Task: estimate the HSE06 on r2SCAN geometries result for a Zn atom (neighbours O at 1.95, 1.96, 2.03 and 2.46 Å; nearest metal Zn at 3.01 Å; 2.07 Å from the defect) at an O vacancy with one H 3.0 Å away (charge 0; as H on metal; the missing O was bonded to 2 Ga and 2 Zn; the metals nearest to the vacant site are Ga at 1.9 Å, Zn at 2.1 Å, Ga at 2.1 Å, Zn at 3.2 Å and Ga at 3.2 Å) in amorphous Ga-Zn oxide (Ga:Zn = 2:1) (remark: not checked against measurements; a learned potential made the glass; the isotropic part lacks core polarization; this form is never the stable one in HSE06).
Answer: contact hyperfine coupling to the Zn-67 nucleus 50.9 MHz, smallest-magnitude ⁶⁷Zn A-tensor principal component 47.9 MHz, principal value of A(⁶⁷Zn) with the second-largest magnitude 48.1 MHz and ⁶⁷Zn HFC tensor principal value of greatest magnitude 56.7 MHz